When Ga₂InBAs₄ (space group #6) is calculated with PBEsol, the lowest optical phonon frequency at Γ (imaginary shown as negative) is 40.27 cm⁻¹. When RhTlLi₂O₄ (space group #10) is calculated with HSE06, the lowest optical phonon frequency at Γ (imaginary shown as negative) is -171.6 cm⁻¹. We ran r²SCAN+D3(BJ)-ATM on YGaO3 (space group Pcca) and found that its lowest optical phonon frequency at Γ (imaginary shown as negative) is -33.07 cm⁻¹, its average ε∞ is 3.861 and its directionally averaged long-wavelength refractive index is 1.965. When In₂La₃Ge (space group #164) is calculated with PBEsol, the lowest optical phonon frequency at Γ (imaginary shown as negative) is 54.35 cm⁻¹, the ab-plane electron-phonon resistivity at room temperature is 78.10 micro-ohm cm, the c-axis resistivity due to electron-phonon scattering at room temperature is 52.59 micro-ohm cm, the λe-ph is 0.441 and the electron MFP at room temperature is 4.857 nm. We ran PBEsol on Al₂SiO₅ (space group #63) and found that its lowest optical phonon frequency at Γ (imaginary shown as negative) is 158.1 cm⁻¹, its average ε∞ is 3.146 and its directionally averaged long-wavelength refractive index is 1.774. Experiment gives Al2SiO5 (sillimanite, Pnma) a refractive index of 1.65 (average). We ran vdW-DF-cx on TlNaCs₂F₆ (space group #225) and found that its lowest optical phonon frequency at Γ (imaginary shown as negative) is 55.73 cm⁻¹. When NiHfSi (space group #129) is calculated with HISS, the lowest optical phonon frequency at Γ (imaginary shown as negative) is 113.8 cm⁻¹. When InNi₄Lu (space group #216) is calculated with PBEsol, the lowest optical phonon frequency at Γ (imaginary shown as negative) is 118.1 cm⁻¹. When AlMnW (space group #107) is calculated with HSE06, the lowest optical phonon frequency at Γ (imaginary shown as negative) is 213.6 cm⁻¹. We ran r²SCAN on Mn₂N (space group #194) (P = 6 GPa) and found that its lowest optical phonon frequency at Γ (imaginary shown as negative) is 170.8 cm⁻¹. We ran PBEsol on GaPdCaGe (space group #160) and found that its lowest optical phonon frequency at Γ (imaginary shown as negative) is 103.3 cm⁻¹, its ab-plane electron-phonon resistivity at room temperature is 26.94 micro-ohm cm, its c-axis resistivity due to electron-phonon scattering at room temperature is 47.62 micro-ohm cm, its λe-ph is 0.664 and its electron MFP at room temperature is 4.824 nm. When Nb3B4 (space group Immm) is calculated with HISS, the lowest optical phonon frequency at Γ (imaginary shown as negative) is 209.9 cm⁻¹.